When Zr3NiRhIrAl3 (space group P-6) is calculated with r²SCAN, the unscreened Drude plasma frequency ħω_p is 3.38 eV, the unscreened plasma energy (minimum over polarisation directions) is 1.79 eV, the lowest plasmon frequency is 16.62 eV, the solar absorptance of an opaque sample is 42 %, the light transmittance τv of a 10 nm layer is 16 % and the hyperbolic bandwidth is 0.00 eV. When Au₂Pd (space group R-3m) is calculated with r²SCAN, the unscreened Drude plasma frequency ħω_p is 6.61 eV, the −ε1/ε2 at 633 nm is 0.67, the solar absorptance of an opaque sample is 31 %, the light transmittance τv of a 10 nm layer is 30 %, the hyperbolic bandwidth is 0.00 eV and the average interband ε₂ between 800 and 2500 nm is 30.